formula, symmetry, system, method, result
Janus SnSSe, P3m1, at 2 GPa, PBE+D3(BJ), lowest optical phonon at the zone centre (negative if imaginary) 150.9 cm⁻¹
ordered GaP0.5As0.5, "P3m1, trigonal", +2.4% biaxial strain in the (0001) plane, PBE+D3, lowest optical phonon at the zone centre (negative if imaginary) 62.48 cm⁻¹
ordered Sn0.2Si0.3Ge0.5, "I-4m2, tetragonal", -, GFN1-xTB (tight binding), lowest optical phonon at the zone centre (negative if imaginary) 23.87 cm⁻¹
B1 ZrN, -, -2.4% uniaxial strain along [110], r2SCAN, lowest optical phonon at the zone centre (negative if imaginary) 479.7 cm⁻¹
ZrSiO4, "F-43m, cubic", -, PET-OMat-S (machine-learned potential), lowest optical phonon at the zone centre (negative if imaginary) 50.46 cm⁻¹
ZrGeO4, P-4m2, -, PBE, lowest optical phonon at the zone centre (negative if imaginary) 64.21 cm⁻¹
SnPb3S4, "Cmmm, orthorhombic", at 4 GPa, LDA, lowest optical phonon at the zone centre (negative if imaginary) 43.77 cm⁻¹
LiAg2Al, "P4/mmm, tetragonal", +0.5% biaxial strain in the (001) plane, BLYP, lowest optical phonon at the zone centre (negative if imaginary) 69.05 cm⁻¹
PbSn, "P6_3/mmc, hexagonal", -, PBE, lowest optical phonon at the zone centre (negative if imaginary) 48.86 cm⁻¹
Sc2InN3, "P-3m1, trigonal", +2% biaxial strain in the (10-10) plane, PBEsol, lowest optical phonon at the zone centre (negative if imaginary) 68.25 cm⁻¹; mean electronic relative permittivity 9.844; long-wavelength refractive index (mean over directions) 3.138
AuCuSnBi, P3m1, -1% biaxial strain in the (11-20) plane, SevenNet-l3i5 (machine-learned potential), lowest optical phonon at the zone centre (negative if imaginary) 49.97 cm⁻¹
AgAl3, P-6m2, -, PET-MAD-S 1.6 (machine-learned potential), lowest optical phonon at the zone centre (negative if imaginary) 80.40 cm⁻¹
AgInO3, "R3m, rhombohedral", -, CHGNet 0.3.0 (machine-learned potential), lowest optical phonon at the zone centre (negative if imaginary) 105.2 cm⁻¹
Hf3Nb2N5, "R-3m, rhombohedral", -, PET-OMat-S (machine-learned potential), lowest optical phonon at the zone centre (negative if imaginary) 79.01 cm⁻¹
hcp Mg, -, +1.5% uniaxial strain along [11-20], MACE-MPA-0 (machine-learned potential), lowest optical phonon at the zone centre (negative if imaginary) 118.0 cm⁻¹
Sr2PdO3, "Immm, orthorhombic", +1% uniaxial strain along [001], WC, lowest optical phonon at the zone centre (negative if imaginary) -149.4 cm⁻¹